Calculated properties

monoclinic hafnium oxide, substitutional yttrium impurity at the hafnium site adjacent to a substitutional silicon impurity at the hafnium site, charge 0, spin 1/2, about C1 symmetry, nucleus: Hf with 7 O at 2.01 to 2.27 Å, 2.12 Å from the atom with the most spin; HSE06 hybrid DFT (remark: a lower, rearranged state exists; the isotropic part lacks core polarization); principal ¹⁷⁷Hf hyperfine value (smallest in size) -20.5 MHz; principal ¹⁷⁷Hf hyperfine value (middle in size) -22.2 MHz; principal ¹⁷⁷Hf hyperfine value (largest in size) -23.7 MHz
hexagonal gallium nitride, substitutional sulfur impurity at the nitrogen site adjacent to a substitutional lithium impurity at the gallium site, charge 0, spin 1/2, about Cs symmetry, nucleus: N with 4 Ga at 1.94 to 1.96 Å, 3.0 Å from the atom with the most spin, mean of 2 alike; HSE06 hybrid DFT; net p spin on the atom (in its PAW sphere) 0.031 electrons
Bi2O2Se (I4/mmm), cleavage on the (101) plane, anti-ThCr2Si2-type structure, cut between atomic planes 1.10 Å apart, with Bi outermost on both sides; HSE06 on r2SCAN geometries (remark: not checked against measurements); relaxed work of separation (both faces together, in the 1×1 cell) 0.772 J/m²
non-crystalline Ga-Zn oxide of metal composition Ga:Zn = 2:1, Zn atom (with a share of the trapped electrons; neighbours O at 1.94, 1.96 and 2.25 Å; nearest metal Zn at 2.42 Å; 1.64 Å from the defect) at an O vacancy (charge 0; the missing O was bonded to 2 Ga and 2 Zn; nearest metals Zn at 1.6 Å, Zn at 1.6 Å, Ga at 1.9 Å, Ga at 2.5 Å and Ga at 3.5 Å); r2SCAN meta-GGA (remark: a learned potential made the glass); gain of s electrons in the atom's sphere (relative to the same atom without the defect) 0.05
amorphous indium gallium zinc oxide with an atomic ratio of In:Ga:Zn = 1:2:1, O atom (bonded to 3 Ga; 3.80 Å from the defect) at interstitial H (charge -1; as a hydroxyl; nearest metals Ga at 2.2 Å, Zn at 2.4 Å, Zn at 2.5 Å, Ga at 2.5 Å and Zn at 2.6 Å); r2SCAN meta-GGA (remark: such values missed their lab check; a learned potential made the glass; metals trap two of the electrons, and in HSE06 such forms are almost never as stable as charge +1; includes a lasting rearrangement of the glass); quadrupole coupling C_Q of ¹⁷O 6.02 MHz; field-gradient asymmetry η 0.13
unfunctionalized NiAl(110), ordered monolayer of the sulfonic acid C12H26O3S (R-SO3H → RSO3* + ½ H2, R = dodecyl); optB88-vdW on rev-vdW-DF2 geometries (remark: this kind of calculation missed its lab check); packing density with the lowest energy per molecule (out of 3.46 and 4.33) 4.33 molecules/nm²
initially clean buckled-dimer Si(100)-p(2×2) with 16.9 F atoms added per nm², one impact of a neutral 25 eV Ar atom, normal incidence, aimed 0.1 Å from the highest Si atom, on a line passing 1.43 Å from F 0.7 Å above the top and 1.53 Å from F 0.7 Å above the top, slab at 0 K, depth measured below the host's highest atom, negative above it; r2SCAN molecular dynamics (remark: the total energy wasn't well conserved; one trajectory, not a mean); gain in potential energy (at 1.2 fs) -0.03 eV; gain in potential energy (at 7.1 fs) 0.13 eV; gain in potential energy (at 13 fs) 1.67 eV; gain in potential energy (at 20.4 fs) 9.92 eV; gain in potential energy (at 24.6 fs) 14.22 eV; gain in potential energy (at 50.2 fs) 10.28 eV
nickel disilicide, open ledge with line direction [11-2] on the (111)-oriented surface, fluorite structure, unreconstructed, terrace ending in a whole Si-Ni-Si layer, one layer high, from the vicinal (597) surface with terraces 13.3 Å wide, lowest-energy edge termination in PBEsol at midway chemical potentials, whose least coordinated atom is Si with 5 neighbours, stoichiometric, mean over the Ni atoms with 7 neighbours within 2.80 Å; DFT (PBEsol); outward displacement from the bulk site (normal to the vicinal surface) -0.01 Å; mean change in its bond lengths from the bulk -0.5 %; centre of its occupied d states (relative to the Fermi level) -3.21 eV
hydroxylated hexagonal La2O3(0001), with 10.0 OH per nm², C atom (in C6H18N3Zr; bonded to 3 H and N; one of 6 alike) of the adsorbed product of the step O-H* + Zr(NMe2)4 → O-Zr(NMe2)3* + HNMe2, coverage 0.83 per nm²; r2SCAN ΔSCF on r2SCAN+rVV10 geometries (remark: its lab check passed, but had no case like this; one of several forms of this termination; the surface is metastable, as it has a lower form; the product may have lower forms; a little less sure, as it converged slowly); core-level C 1s binding energy (from the vacuum level of the adsorbate-free surface, calibrated to one measured line) 288.96 eV
B1 MgO with 6 substitutional Be on the Mg sublattice per 16-formula-unit supercell, 0 K clamped monodomain response, lowest-energy atomic arrangement found, zero-stress geometry in P1, axes apc ≤ bpc ≤ cpc; DFT (PBEsol) (remark: the same calculation in r2SCAN+rVV10 missed its lab check; the rock-salt cell is probably only metastable; the rock-salt cell is far from its ideal form; r2SCAN+rVV10 misses the rise in permittivity seen in real (Be,Mg)O films); highest principal static permittivity 24.5
non-crystalline In-Zn oxide of metal composition In:Zn = 1:2, O atom (bonded to 1 In and 3 Zn; 2.62 Å from the defect) at an O vacancy (charge 0; the missing O was bonded to 1 In and 3 Zn; nearest metals Zn at 1.5 Å, Zn at 1.7 Å, Zn at 1.8 Å, In at 2.8 Å and In at 2.9 Å); r2SCAN meta-GGA (remark: such values missed their lab check; a learned potential made the glass); quadrupole coupling C_Q of ¹⁷O 3.14 MHz; field-gradient asymmetry η 0.59
gaseous ruthenium tetroxide (RuO4), Ru atom (bonded to 4 O), isolated gas-phase molecule; all-electron r2SCAN ΔSCF on r2SCAN+rVV10 geometries (remark: its lab check passed, but lacked some of these elements; less sure for a transition metal in a compound); core-level Ru 3d5/2 binding-energy shift (relative to Ru bonded to 10 C in gaseous RuCp2) 9.29 eV
non-crystalline In-Zn oxide of metal composition In:Zn = 1:1, O atom (bonded to 1 In and 2 Zn at 1.89 to 2.11 Å), sample 7, generated by quenching, no defect introduced; HSE06 on r2SCAN geometries (remark: such values missed their lab check; a learned potential made the glass); quadrupole coupling C_Q of ¹⁷O -4.67 MHz
HCOOH adsorbed on a Ru(10-15) slab already carrying 1.2 chd per nm², 1.69 nm² cell, chd: 1,3-cyclohexadiene; r2SCAN+rVV10//rev-vdW-DF2 (remark: the same calculation in rev-vdW-DF2 missed its lab check on clean surfaces; an adsorbed state may be short-lived; the clean surface's cell may differ in width); change in adsorption energy from the clean surface (positive if weaker) 0.24 eV
tetragonal germanium dioxide, substitutional vanadium impurity at the germanium site, charge 0, spin 1/2, about D2h symmetry, nucleus: O with 2 Ge at 1.87 to 1.90 Å and 1 V at 1.91 Å, 1.91 Å from the atom with the most spin, mean of 4 alike; DD-PBE0 on HSE06 geometries; isotropic ¹⁷O hyperfine coupling a 6.48 MHz; axial ¹⁷O hyperfine coupling b (A∥ = a + 2b) 2.49 MHz; quadrupole coupling eQVzz/h of ¹⁷O 5.11 MHz; net spin on the atom (in its Voronoi cell) 0.000 electrons
non-crystalline Ga-Zn oxide of metal composition Ga:Zn = 1:1, Zn atom (bonded to 4 O at 1.91 to 2.22 Å), sample 6, generated by quenching, no defect introduced; r2SCAN meta-GGA (remark: such values missed their lab check; a learned potential made the glass); quadrupole coupling C_Q of ⁶⁷Zn 30.2 MHz; field-gradient asymmetry η 0.68
an extra Mo atom in amorphous GeS2, mean over cells' lowest sites; HSE06 on r2SCAN geometries (remark: not checked against measurements; a learned potential made the glass; the guest binds to a flaw of the glass in some cells); transition level above valence band (+1/0) 0.82 eV
(10-10) surface of AlN with one OH group bound to each outermost aluminum atom and one hydrogen atom to each outermost nitrogen atom, Hf atom (in C8H25HfN4; bonded to 4 N, and to 2 O of the surface) of reacted Hf(NMe2)4 (split into C6H18HfN3 (on O) and C2H7N (with H from the slab, with no bond to the surface)), adsorbed at a surface density of 1.08 × 10¹⁴ per cm²; r2SCAN+rVV10 (remark: the surface is metastable, as it has a lower form; other products may be lower); shortest bond length Hf-N 2.07 Å; longest bond length Hf-N 2.61 Å; shortest bond length Hf-O (to the surface) 2.02 Å; longest bond length Hf-O (to the surface) 2.39 Å; height above the adsorbate-free surface's top heavy atom 1.7 Å
SiO2 on pseudomorphic Si0.75Ge0.25(001) with the in-plane lattice constant of Si, Si dangling bond (backed by two Si and one Ge, a model of the Pb1 centre) near the interface, 1.0 Å into the Si0.75Ge0.25 from interface 1, total charge 0, reaction: Si-Cl + H2O → Si-OH + HCl; HSE06 hybrid DFT (remark: one path at one site in one model; not checked against measurements); energy of the initial state relative to the neutral passivated site alone and H2O in the gas -0.13 eV; energy of the transition state relative to the neutral passivated site alone and H2O in the gas 1.11 eV; energy of the final state relative to the neutral passivated site alone and H2O in the gas 0.44 eV
uncovered (111) face of iridium, band of the symmetric Ir-O stretch of OH bonded to two Ir (one mode per cell) at the reacting site before the step OH* → O* + H* (earlier: OH is adsorbed alone), in-plane cell area of 1.0 nm²; DFT (PBEsol) (remark: not checked against measurements); infrared intensity (per cell, field normal to the surface) 4.5 km/mol
Pt(111) with adsorbed CH3CHNH; r2SCAN+rVV10//rev-vdW-DF2 (remark: the same calculation in rev-vdW-DF2 missed its lab check on binding energies); harmonic free energy of adsorption at 10 Pa (200 °C) -0.44 eV; harmonic free energy of adsorption at 10 Pa (300 °C) -0.15 eV; harmonic free energy of adsorption at 10 Pa (400 °C) 0.13 eV
added hydrogen atom in amorphous Ta75Si25, single supercell, highest TS on the easiest percolation path, d(Ta) = 1.84, 1.86, 1.86 Å, w/o ZPE; RPBE on rescaled r2SCAN geometries (remark: the same calculation in r2SCAN missed its lab check on diffusion barriers; for H in metallic glasses such barriers are mostly above the measured ones; a learned potential made the glass); activation energy of permeation (per atom, from H2 gas) 0.29 eV; activation energy of diffusion 0.60 eV
adlayer of CH3CH(CH2)CH3 on the Al termination of Ni2Al3(10-11), in-plane cell area 1.21 nm²; rev-vdW-DF2 (remark: a forced packing, past saturation); work function (5.8 per nm²) 3.89 eV; mean Bader charge per adsorbate (5.8 per nm²) -0.75 e; work function (6.6 per nm²) 3.83 eV; mean Bader charge per adsorbate (6.6 per nm²) -0.72 e; work function (8.3 per nm²) 4.03 eV; mean Bader charge per adsorbate (8.3 per nm²) -0.69 e
tantalum nitride (P-62m), manganese diffusion by exchange with a vacancy, occupying the Ta lattice site, associated with a missing Ta atom; r2SCAN meta-GGA; Bader charge of Mn (at the transition state) 1.27 e; magnetic moment of Mn (at the transition state) 3.85 μB; relaxation volume (at the transition state) 0.2 Å³; shortest Mn-N distance (at the transition state) 2.05 Å
beta-gallium oxide, oxygen monovacancy adjacent to a substitutional calcium impurity at the gallium site, charge +2, spin 1/2, on the Ga site with 4 O at a mean 1.84 Å and the O site with 3 Ga at a mean 1.91 Å, about C1 symmetry, nucleus: Ga with 6 O at 1.92 to 2.08 Å, 2.06 Å from the atom with the most spin; DD-PBE0 on HSE06 geometries; net spin on the atom (in its Voronoi cell) -0.006 electrons
amorphous In-Ga-Zn oxide (In:Ga:Zn = 2:1:3), O atom (bonded to 2 In and 2 Zn; 2.98 Å from the defect) at interstitial H (charge -1; as H on metal; nearest metals Zn at 1.7 Å, Zn at 1.7 Å, Zn at 2.5 Å, Zn at 2.7 Å and In at 3.0 Å); r2SCAN meta-GGA (remark: such values missed their lab check; a learned potential made the glass; usually not the lowest form at this charge; includes a lasting rearrangement of the glass); quadrupole coupling C_Q of ¹⁷O 2.40 MHz; field-gradient asymmetry η 0.41
reaction SiH3N(CH3)2* → N(CH3)2* + SiH3* on Si-terminated MnP-type RhSi(011) (axes b < a < c) precovered with 3.8 CH2CHCH2 per nm², in-plane cell area 1.58 nm²; r2SCAN+rVV10//rev-vdW-DF2 (remark: the same calculation in rev-vdW-DF2 missed its lab check on clean surfaces' barriers; the layer rearranges into a higher form than its reference, and a lower one may exist; an adsorbed state may be short-lived; it may split as it lands; the layer has a lower arrangement that the search missed; only an estimate, as no saddle converged); activation barrier from the adsorbed reactant 0.13 eV
amorphous La2Si2O7, one Ar atom, at one cell's bottleneck, in a ring of 2 La, 4 Si and 6 O atoms, centred 1.58 Å from the nearest atom of the undisturbed glass, closest contact Ar to Si 2.64 Å; transition-state theory on r2SCAN+rVV10 (remark: not checked against measurements; a learned potential made the glass; bonds of the glass change; one of the path's saddles is unconfirmed, so the barrier may be too low; uncertain by an order of magnitude or more; a real film may be far more permeable); log10 of the permeability in mol/(m s Pa) (that cell's, dilute gas, 25 °C) -67.8; log10 of the permeability in mol/(m s Pa) (that cell's, dilute gas, 200 °C) -47.9; log10 of the permeability in mol/(m s Pa) (that cell's, dilute gas, 400 °C) -37.8; log10 of the permeability in mol/(m s Pa) (that cell's, dilute gas, 900 °C) -27.6
quartz (silica) (P3_221), oxygen monovacancy adjacent to a substitutional magnesium impurity at the silicon site, total magnetic moment 0 μB for q = 0 and 1 μB for q = -1, metastable configuration at q = 0; HSE06 hybrid DFT (remark: it has rearranged away from the named sites); mass-weighted displacement ΔQ between the charge states (0/-1) 5.67 amu^½ Å; largest displacement of an atom between the charge states (0/-1) 0.83 Å
Ge3N4 (P63/m), β-Si3N4-type structure, in tension along [0001], other stresses relaxed; r2SCAN meta-GGA; strain energy (at 15% tensile strain) 242.1 meV/atom; strain energy (at 17.5% tensile strain) 308.2 meV/atom; strain energy (at 20% tensile strain) 375.7 meV/atom; strain energy (at 22.5% tensile strain) 442.7 meV/atom; strain energy (at 25% tensile strain) 507.2 meV/atom
inward diffusion of B at the Ni-terminated δ-Ni2Si(100) surface, axes b < a < c, 1.9 B atoms/nm², from its most stable site up to 2.15 Å deep to that 2.15 to 4.3 Å deep; RPBE + harmonic transition-state theory on rescaled rev-vdW-DF2 geometries and vibrations (remark: not checked against measurements; a whole plane shifted sideways, so it may depend on the slab's size); log10 of the rate constant in s⁻¹ (200 °C) -8.1; log10 of the rate constant in s⁻¹ (300 °C) -4.5; log10 of the rate constant in s⁻¹ (400 °C) -1.9
amorphous indium gallium zinc oxide with an atomic ratio of In:Ga:Zn = 3:1:1, O atom (bonded to 2 In and 1 Zn; 3.30 Å from the defect) at interstitial H (charge +1; as a hydroxyl; nearest metals In at 2.6 Å, Ga at 2.7 Å, In at 2.7 Å, In at 2.8 Å and In at 2.8 Å); HSE06 on r2SCAN geometries (remark: such values missed their lab check; a learned potential made the glass); quadrupole coupling C_Q of ¹⁷O 6.08 MHz